{"formula": "Ga4Zn3PdBa2", "sg": "No. 115", "xc": "r²SCAN", "real part of the dielectric constant at a wavelength of 633 nm": -8.6, "Im(ε) at 633 nm": 16}
{"formula": "Co3W2P", "sg": "No. 194", "xc": "r²SCAN", "real part of the dielectric constant at a wavelength of 633 nm": 2.9, "Im(ε) at 633 nm": 24}
{"formula": "Hf6Si2P", "sg": "No. 189", "xc": "r²SCAN", "real part of the dielectric constant at a wavelength of 633 nm": 1.3, "Im(ε) at 633 nm": 32}
{"formula": "Sr2BaSiO", "sg": "No. 123", "xc": "r2SCAN+rVV10", "real part of the dielectric constant at a wavelength of 633 nm": 7.8, "Im(ε) at 633 nm": 9.4}
{"formula": "yttrium nickel borocarbide (YNi2B2C)", "sg": "No. 139", "xc": "r²SCAN", "real part of the dielectric constant at a wavelength of 633 nm": 2.4, "Im(ε) at 633 nm": 18}
{"formula": "InMoRh2", "sg": "No. 123", "xc": "r²SCAN", "real part of the dielectric constant at a wavelength of 633 nm": -2.2, "Im(ε) at 633 nm": 30}
{"formula": "Y2ScZrAs4", "sg": "P2/m", "xc": "r²SCAN", "real part of the dielectric constant at a wavelength of 633 nm": 10, "Im(ε) at 633 nm": 9.8}
{"formula": "γ-titanium monohydride", "sg": "No. 131", "xc": "r²SCAN", "real part of the dielectric constant at a wavelength of 633 nm": 3.9, "Im(ε) at 633 nm": 18}
{"formula": "PtAu2Sn3", "sg": "R-3c", "xc": "r²SCAN", "real part of the dielectric constant at a wavelength of 633 nm": -17, "Im(ε) at 633 nm": 27}
{"formula": "Zn4Pd5La2", "sg": "No. 69", "xc": "r²SCAN", "real part of the dielectric constant at a wavelength of 633 nm": -3.0, "Im(ε) at 633 nm": 13}
{"formula": "ZnAu6La2", "sg": "No. 164", "xc": "r²SCAN", "real part of the dielectric constant at a wavelength of 633 nm": -11, "Im(ε) at 633 nm": 17}
{"formula": "Ga2CoV", "sg": "No. 123", "xc": "r²SCAN", "real part of the dielectric constant at a wavelength of 633 nm": -0.36, "Im(ε) at 633 nm": 19}
{"formula": "Fe3Ti2Zr", "sg": "No. 123", "xc": "r²SCAN", "real part of the dielectric constant at a wavelength of 633 nm": 2.5, "Im(ε) at 633 nm": 19}
{"formula": "PtMnTi2Sb2", "sg": "No. 160", "xc": "r²SCAN", "real part of the dielectric constant at a wavelength of 633 nm": 17, "Im(ε) at 633 nm": 15}
{"formula": "SrGa3Sn", "sg": "Imm2", "xc": "r²SCAN", "real part of the dielectric constant at a wavelength of 633 nm": 3.9, "Im(ε) at 633 nm": 25}
{"formula": "CdCo3N", "sg": "No. 221", "xc": "r²SCAN", "real part of the dielectric constant at a wavelength of 633 nm": -0.75, "Im(ε) at 633 nm": 19}